DFT results

[HSE06 hybrid DFT] CdSnP2(100)/InP(100) heterojunction, lattice match 2 (remark: not checked against measurements): valence band offset (CdSnP2 relative to InP) = 0.05 eV, conduction band offset (CdSnP2 relative to InP) = -0.14 eV
[r²SCAN with HSE06 band edges] CrCo2Ga/Ge(001) interface (remark: this method failed its lab check): barrier height ΦBn = 0.48 eV, barrier height ΦBp = 0.18 eV